Within PBEsol, Cd7ZnSe8 (#156) is found to have a CBM effective mass of 0.06 m0.
Within PBEsol, Ge5Si3 (#160) (uniaxial strain ε = +1.5% along [0001]) is found to have a CBM effective mass of 0.19 m0.
Within r²SCAN, B2O3 (#167) (+3% biaxial strain parallel to (0001)) is found to have a CBM effective mass of 0.62 m0.
Within GFN1-xTB (tight binding), SnSi5Ge6 (#6) is found to have a CBM effective mass of 0.34 m0.
Within r²SCAN, Mg2Zn3O5 (#8) is found to have a CBM effective mass of 0.28 m0.
α-Si3N4 (-1% biaxial strain parallel to (0001)) was studied in PBEsol, where its CBM effective mass equals 0.68 m0. Measurements on Si3N4 (amorphous) find an electron mass of 0.5 m_e (film, approximate value).
Within PBE, alpha-cristobalite-like CO2 (uniaxial strain ε = +1.5% along [001]) is found to have a CBM effective mass of 0.99 m0.
Within PBEsol, wurtzite GaP (P63mc) (+0.5% uniaxial strain along [1-100]) is found to have a CBM effective mass of 0.18 m0. Experiment gives unstrained GaP (F-43m) an electron mass of 0.34 m_e (300 K, optical).
LiNO3 (#167) was studied in PBE (remark: doubtful), where its CBM effective mass equals 5.07 m0.
Sc2GaN3 (#164) was studied in PBE, where its CBM effective mass equals 0.40 m0.
paraelectric LiTaO3 was studied in PBE (remark: doubtful), where its CBM effective mass equals 0.64 m0.
Within rev-vdW-DF2, Ge4SSe3 (#6) (uniaxial strain ε = +1% along [010]) is found to have a CBM effective mass of 0.25 m0.